First-principles data

We ran r2SCAN on r2SCAN+rVV10 geometries on reacted SiH4 (split into SiH2 (on N and Ta) and 2 × H (on Ta)) on bare cubic TaN(100), distorted (coverage 0.65 per nm²) (remark: the thin slab distorts; the surface is metastable, as it has a lower form; other products may be lower) and found that its work function with the adsorbate present is 3.64 eV.